Calculations on rhombohedral K$_3$NbS$_4$ (R3m) with r²SCAN yield a net magnetization of 0.0 Bohr magnetons per atom.
With r²SCAN+rVV10, we obtain for rhombohedral ThNI (R$\bar{3}$m) a mean atomic volume of 26 A^3/atom.